Calculated properties

Crystal & Space group & System & Theory & Result \\
\hline
PbIn₂Se₄ & R-3m & - & r²SCAN+rVV10 & calculated density 6.77 g/cm^3; energy relative to competing phases 29 meV atom⁻¹; atomization energy per atom 3.39 eV/atom \\
magnesium chlorite (Mg(ClO₂)₂) & Ccce & - & r²SCAN+rVV10 & enthalpy of formation -0.72 eV/atom \\
HfSn₂O₄ & P2₁/c & - & r²SCAN, averaged at 300 K & mean hole effective mass m_h* 0.80 m_0 \\
RbAgF₆ & R-3 & - & HSE06 hybrid DFT & theoretical energy band gap 3.68 eV \\
NaHg₂ & P6/mmm & - & r2SCAN meta-GGA & lowest of the three principal plasma energies 5.91 eV; fraction of incident solar radiation absorbed by a flat surface 32 %; quasi-static Q_LSPR (−ε_1/ε_2) at 555 nm 0.00; reflectance R at λ = 555 nm 64 %; light transmittance τ_v of a layer of thickness 10 nm under daylight illumination 28 %; ΔR between polarizations at 555 nm 36 points \\
rock-salt barium telluride & Fm-3m & - & r²SCAN+rVV10 & dn_avg/dP 22.56 10⁻³ per GPa; largest stress-optical coefficient 21.33 per TPa; maximum acousto-optical figure of merit n⁶p²/(ρv³) for longitudinal sound waves 28.1 10⁻¹⁵ s³/kg; maximum Brillouin figure of merit n⁷p²/(ρv) 690.3 10⁻⁹ m² s/kg \\
Ba₃NbSb₂NTe & Pnma & gap: HSE06, wavelength: 589, thickness: 100 & an independent-particle absorption spectrum (r²SCAN, shifted to HSE06's gap) & theoretical blueshift of the optical absorption onset from the electronic band gap 0.05 eV; 589 nm refractive index 3.72; Δn(589 nm) 1.316 \\
delafossite AgScO₂ & R-3m & - & HSE06 hybrid DFT & theoretical minimum direct energy gap 4.16 eV; calculated density 5.54 g/cm^3; energy relative to competing phases -28 meV atom⁻¹ \\